First-principles data

compound	space group	system	theory	remark	energy of substitution [eV]
rhombohedral intermetallic Sr4HgPb2	R-3m	Ge substituting for Pb (Ge_Pb), 1 in 8	r2SCAN	-	0.30
tetragonal intermetallic FeCoPtNi5	P4/mmm	Zn substituting for Pt (Zn_Pt), 1 in 4	PET-OMat-S (machine-learned potential)	-	-0.19
rhombohedral niobium gold carbide (Nb2AuC)	R-3m	Cd substituting for Au (Cd_Au), 1 in 7	MACE-MPA-0 (machine-learned potential)	-	0.18
monoclinic silicon ditelluride (SiTe2)	C2/c	B substituting for Si (B_Si), 1 in 12	HSE06+D3(BJ)	-	1.74
B2 TiCo	Pm-3m	Si substituting for Co (Si_Co), 1 in 16	r2SCAN	-	-0.31
PaP2	P4/nmm	W substituting for Pa, 1 in 8	r2SCAN	-	4.11
Ca2Ag4Al5	Fmmm	Zn substituting for Al (site 3 of 3), 1 in 15	r²SCAN+rVV10	-	0.01
M-type lutetium tantalate	C2/c	Fe substituting for Ta (Fe_Ta), 1 in 4	HSE06	doubtful: it includes the strain energy of another functional's geometry	8.70
orthorhombic yttrium cobalt aluminum carbide (YCo2AlC)	Cmcm	Hf substituting for Y (Hf_Y), 1 in 6	BLYP	doubtful: it includes the strain energy of another functional's geometry	0.57
monoclinic Sb2S2Se	C2/m	P substituting for S (P_S) (3-fold site), 1 in 12	SevenNet-l3i5 (machine-learned potential)	doubtful: it includes the strain energy of another functional's geometry	0.97
monoclinic intermetallic MgZrAu6	C2/m	Ta substituting for Zr (Ta_Zr), 1 in 4	HSE06	-	2.00
SrMn2Sb2	P-3m1	Sn substituting for Sb, 1 in 12	PET-OMat-S (machine-learned potential)	-	0.62
orthorhombic intermetallic Ba2Mg4In3Ga	C222	Zn substituting for In (Zn_In) (4-fold site), 1 in 9	PBEsol	-	0.48
monoclinic intermetallic Sr5CaZn6	C2/m	Hf substituting for Sr (Hf_Sr) (site 3 of 3), 1 in 15	r2SCAN	doubtful	0.55
WAs2	C2/m	Sb substituting for As (8-fold site), 1 in 24	r2SCAN	-	0.73
monoclinic Sr2MgTeO6	C2/m	Cl substituting for O (Cl_O) (5-fold site), 1 in 24	SevenNet-0 (machine-learned potential)	-	2.95
trigonal Pb3Sn3SSe5	P3m1	In substituting for Sn (In_Sn) (site 2 of 3), 1 in 12	PET-OMat-S (machine-learned potential)	-	0.11
trigonal intermetallic WMoAl10	P312	Zn substituting for Al (Zn_Al) (site 1 of 5), 1 in 30	PBEsol	-	0.52
rhombohedral InSbO3	R3m	Ge substituting for Sb (Ge_Sb), 1 in 7	r2SCAN	-	1.18
triclinic Al2PAs	P1	Si substituting for As (Si_As) (site 4 of 4), 1 in 8	PBEsol	doubtful: it relaxed to a cell whose proportions differ from the given one's by over 8%	1.98
cubic vanadium germanide (V7Ge)	Pm-3	Sn substituting for Ge (Sn_Ge), 1 in 4	r2SCAN	-	1.24
monoclinic SnGe3SeTe3	Cm	Bi substituting for Ge (Bi_Ge) (site 3 of 3), 1 in 18	HSE06	doubtful	0.37
orthorhombic barium silver antimonide (BaAg2Sb2)	Cmme	La substituting for Ba (La_Ba), 1 in 6	r2SCAN	-	0.16
YIr4B4	P42/n	C substituting for B, 1 in 16	MACE-MPA-0 (machine-learned potential)	-	1.79